Simulation summary

crystal	symmetry	case	functional	remark	result
monoclinic Zr4Ru2In5 (100)	#10	-	DFT (r2SCAN)	-	surface energy 1.15 J/m²
rhombohedral Sr3Ga4O9 (10-11)	#155	-	DFT (r2SCAN)	perhaps lowered by a distortion	surface energy 0.89 J/m²
triclinic KAg7Cd4Si4S16	#1	-	r²SCANh	-	density 4.26 g/cm^3; decomposition energy (negative if stable) 28 meV per atom
CuAu-ordered InGaSb2	P-4m2	Cd on In's site	the study of a defect (r²SCAN+rVV10, against HSE06's band edges)	-	formation energy of the defect with the Fermi level at mid-gap, under growth conditions that favour it 0.26 eV